transition-state theory on r2SCAN+rVV10 run on bare amorphous HfO2, reaction [C4H9S]* + Ru(tmm)(CO)3 → [C4H9S]Ru(tmm)(CO)2* + CO (Ru(tmm)(CO)3 = tricarbonyl(trimethylenemethane)ruthenium) at a full inhibitor layer of butanethiol (bound by BuSH → C4H9S* + H*; 0.8 per nm²), 1.19 nm² cell, gas at 10 Pa (remark: not checked against measurements; an unconfirmed saddle; one patch of a glass that a learned potential made; with estimated vibrations) finished: Arrhenius activation energy of the reaction from the adsorbed state at 250 °C = 1.80 eV, log10 of the pre-exponential factor for the reaction from the adsorbed state in s⁻¹ at 250 °C = 13.1, common logarithm of the forward reaction rate coefficient (per second, from the adsorbed state) at 250 °C = -4.3, log10 of the reverse rate constant in s⁻¹ at 250 °C = 3.3, log10 of the reaction probability per surface collision at 250 °C = -10.5
transition-state theory on r2SCAN+rVV10 run on clean TiN(100), reaction [C11H19O2]* + Ru(EtCp)2 → EtCp* + [C11H19O2]Ru(EtCp)* (Ru(EtCp)2 = bis(ethylcyclopentadienyl)ruthenium) at a full inhibitor layer of 2,2,6,6-tetramethyl-3,5-heptanedione (enol) (bound by Hthd → C11H19O2* + ½ H2; 1.7 per nm²), less one molecule per cell,, 1.78 nm² cell, gas at 10 Pa (remark: not checked against measurements; from a constrained structure, not a true saddle; its electronic state is in doubt; with estimated vibrations) finished: log10 of the pre-exponential factor for the reaction from the adsorbed state in s⁻¹ at 250 °C = 13.1, common logarithm of the forward reaction rate coefficient (per second, from the adsorbed state) at 250 °C = -39.3
r2SCAN+rVV10 run on amorphous SiO2 with 4.1 OH per nm², carrying the product of O-H* + Mo(MeCp)(CO)2(NO) → O-Mo(CO)2(NO)* + MeCpH, H2 adsorbed, 1.45 nm² cell (remark: one patch of a glass that a learned potential made; the slab has a lower form) finished: μ_cell(after adsorption) − μ_cell(before adsorption), positive for the positive end outward = 0.12 e Å, zero-point energy (ZPE) contribution to the adsorption energy = 0.14 eV, adsorption entropy ΔS_ads at 250 °C and 1 bar, harmonic approximation = -112 J/(mol K)
transition-state theory on r2SCAN+rVV10 run on W (110), bare, tris(cyclopentadienyl)lanthanum adsorbed on a full inhibitor layer of aniline (bound by aniline → C6H6N* + ½ H2; 2.7 per nm²), less one molecule per cell,, 1.48 nm² cell (remark: not checked against measurements; with estimated vibrations) finished: Arrhenius activation energy of molecular desorption at 250 °C = 2.11 eV, log10 of the desorption prefactor of the molecularly adsorbed species in s⁻¹ at 250 °C = 19.6, log10(k_des/s⁻¹) for molecular desorption at 150 °C = -5.6, log10(k_des/s⁻¹) for molecular desorption at 250 °C = -0.7, log10(k_des/s⁻¹) for molecular desorption at 350 °C = 2.5
transition-state theory on rev-vdW-DF2//r2SCAN+rVV10 run on Ru (0001), bare, TiI4 adsorbed on a full inhibitor layer of aniline (bound by aniline → C6H6N* + ½ H2; 1.9 per nm²), 1.57 nm² cell, gas at 10 Pa (remark: not checked against measurements; with estimated vibrations) finished: log10 of the equilibrium fractional coverage by the intact molecule at 400 °C, ignoring reactions = 0.0